* β-Si3N4(0001) with 6.0 OH and 6.0 NH per nm², band of the symmetric N-C stretch of CH3 bonded to N (3 modes per cell) at the reacting site after the step O-H* + Hf(NMe2)4 → O-Hf(NMe2)3* + HNMe2, 1.5 nm² cell: GGA-PBEsol (remark: not checked against measurements; the product may have lower forms; rough, from few k-points) total in-plane IR intensity per cell (both components added) 450 km/mol
* amorphous Ga-Zn oxide (Ga:Zn = 2:1), O atom (bonded to 2 Ga and 1 Zn at 1.84 to 1.90 Å), defect-free, quenched sample 7: r2SCAN with semicore states (remark: such values missed their lab check; a learned potential made the glass) electric quadrupole coupling constant C_Q of the O-17 nucleus 5.40 MHz
* gaseous HfOCl2, name: dichlorooxohafnium: binary-encounter-Bethe (BEB) theory on G0W0 levels//ωB97X-D3(BJ) (remark: not checked against measurements) Maxwellian electron-impact ionization rate coefficient at T_e = 2 eV 2.2e-16 m³/s, Maxwellian electron-impact ionization rate coefficient at T_e = 3 eV 2.2e-15 m³/s, Maxwellian electron-impact ionization rate coefficient at T_e = 5 eV 1.6e-14 m³/s, Maxwellian electron-impact ionization rate coefficient at T_e = 10 eV 8.8e-14 m³/s
* polar orthorhombic (Pca21) Hf0.5Zr0.5O2 with Al on 6.25% of the cation sites and W on 3.12% of the cation sites, stress-free, one quasi-random Zr15Hf14Al2WO64 cell, uniform polarization reversal through the tetragonal structure: GGA-PBEsol (remark: not checked against measurements; the tetragonal structure is distorted) polarization switching barrier 34.1 meV per formula unit, ΔE(reversed − initial), same dopant site occupancy 10.2 meV per formula unit, ½ΔP on switching, c-axis component 48.8 μC cm⁻²
* SiO2/Si(110) interface, Si dangling bond (backed by three Si, a centre of the Pb family) near the interface, 0.9 Å into the Si from interface 1, total charge 0, reaction: Si• + H2S → Si-SH + H: HISS + transition-state theory with a kT/h prefactor (remark: one path at one site in one model; the bonds that change differ from those named; the released atom ends up bonded, not free; the products have a lower arrangement; not checked against measurements) log10 of the reverse-reaction rate per second with zero-point vibrational energy correction, 125 °C 5.0, log10 of the reverse-reaction rate per second with zero-point vibrational energy correction, 400 °C 8.5
* amorphous In-Ga-Zn-O (In:Ga:Zn = 3:1:1), O atom (bonded to 4 In; to 3 In without the defect; 2.61 Å from the defect) at interstitial H (charge -1; as H on metal; nearest metals Ga at 1.8 Å, In at 1.9 Å, Zn at 3.0 Å, In at 3.4 Å and In at 3.4 Å): r²SCAN (remark: not checked against measurements; a learned potential made the glass; usually not the lowest form at this charge; without the cell's charged background, about 0.2 eV higher per unit of positive charge; with the core hole its sign may differ) O 1s BE shift (initial state only) vs. mean O BE of the defect-free film -0.33 eV, initial-state oxygen 1s core-electron binding energy minus that of the same atom without the defect -0.30 eV
* rutile germanium dioxide (P42/mnm, tetragonal), aluminum–silicon complex (Al_{Ge}–Si_{Ge}), charge 0, spin 1/2, about Cs symmetry, nucleus: Si with 6 O at 1.75 to 1.94 Å, part of the defect, 1.94 Å from the atom with the most spin: HSE (remark: the isotropic part lacks core polarization) ²⁹Si isotropic hyperfine coupling constant 14.7 MHz, ²⁹Si anisotropic HFCC A_aniso (A∥ = A_iso + 2A_aniso) -0.36 MHz
* Pt(111) (clean surface), ordered monolayer of the alkyne C8H6 (R-C≡CH → RCC* + ½ H2, R = phenyl), molecular coverage 5 nm⁻², 2 per periodic cell: optB88-vdW on rev-vdW-DF2 geometries (remark: not checked against measurements; noisy by about 0.05 eV) bare-substrate work function 5.98 eV
* amorphous SiO2 terminated with 2.1 OSiMe3 and 2.1 OH per nm², surface O atom (bonded to H and Si, and to Hf of the adsorbate; donating an H bond to O; 2.8 Å below the adsorbate-free surface's top heavy atom; one of 2 alike) beside intact adsorbed HfCl4, surface coverage 0.69 nm⁻²: r2SCAN ΔSCF on r2SCAN+rVV10 geometries (remark: its lab check passed, but had no case like this; one small patch, and a learned potential made the glass; the surface is metastable, as it has a lower form) O 1s core ionization energy (relative to the vacuum level of the surface with no adsorbate, calibrated using one experimental peak) 538.21 eV, binding energy offset of the oxygen 1s photoemission peak from the substrate's own peak 0.63 eV, initial-state contribution to the substrate-referenced oxygen 1s binding-energy shift 0.52 eV, final-state (screening) contribution to the O 1s binding energy shift from the substrate line 0.11 eV
* the reaction HCOOH* → HCOO* + H* on Ru(10-15) precovered with 2.2 tmm per nm², 1.35 nm² cell, tmm: trimethylenemethane: RPBE//rev-vdW-DF2 (remark: the layer has a lower arrangement that the search missed; the barrier may be too high, as the path starts above the reactants' lowest state; counts from the reactant's rearranged layer; the top may be too high, as its layer is in a higher form than the reactant's; the search may have missed a lower arrangement of the layer) transition-state destabilization relative to the clean surface, both energies referenced to the gas (positive = less stable) 0.19 eV
* F2 on W(110) bearing a (2×1) half layer of O at threefold sites, coverage 0.88 per nm², reacted: split into 2 × F (on W), 1 F-F bond opened: r2SCAN+rVV10 (remark: not checked against measurements) reactive chemisorption energy, gas-phase reference (negative = exothermic) -8.14 eV
* a shorted capacitor of polar (Pca21) Hf0.5Zr0.5O2 (001) between O-ended RuO2(100) electrodes, 8 cation planes thick, ordered alloy, rutile RuO2 strained to fit the film, abrupt single-domain model, polarization counted from cubic fluorite, with 1/2 O removed and 1/2 N added for each outermost cation at its top interface: TASK on r2SCAN+rVV10 geometries (remark: not checked against measurements; an electrode reconstructed; sensitive to spin) average electron barrier of the two contacts, poled up minus poled down 0.46 eV
* Cu incorporated on an interfacial Ni lattice site in a commensurate NiAl(110)/Ru(0001) heterostructure, A = 0.93 nm² per solute, coincidence lattice of 8:15 surface meshes, azimuthal rotation 30°, Ru strained by -0.2% and -2.2%: RPBE (remark: not checked against measurements; an idealized interface, with no sites tried inside the Ru) segregation energy at the most stable site, relative to a substitutional site in bulk NiAl (negative = favorable segregation) -0.35 eV
* zinc-blende GaAs (F-43m), C on As's site next to a vacancy of As, net spin 0 μB at charge 0 and 1 μB at charge -1, in a metastable form at charge 0: DD-r2SCAN (remark: one charge is never the lowest (negative U); such values missed their lab check) emission bandwidth at 0 K for hole capture by a center of charge -1 0.13 eV
* second transition state in the aqueous oxidation of the Si-Ge bond of Si(GeH3)3-GeH3 (a cluster model of SiGe) by H2O2 with F⁻, 3 further explicit waters, etchant at 1 mol/L, its parts already together, multistep oxidation; at this point: Ge-O forms, Si-Ge breaks, O-O breaks and H transfer: ωB97M-V/SMD//B3LYP-D4 Si–Ge(leaving group) Wiberg bond index 0.71, IAO charge on the central Si atom 0.42 e, intrinsic atomic orbital (IAO) charge of the departing germanium 0.21 e
* a-In-Ga-O (cation ratio In:Ga = 1:2), O atom (bonded to 3 Ga; 2.57 Å from the defect) at interstitial H (charge -1; as H on metal; nearest metals Ga at 1.8 Å, In at 2.0 Å, In at 2.1 Å, Ga at 3.0 Å and Ga at 3.6 Å): r²SCAN (remark: not checked against measurements; a learned potential made the glass; usually not the lowest form at this charge; without the cell's charged background, about 0.2 eV higher per unit of positive charge; with the core hole its sign may differ) O 1s BE shift (initial state only) vs. mean O BE of the defect-free film -0.22 eV, initial-state oxygen 1s core-electron binding energy minus that of the same atom without the defect -0.12 eV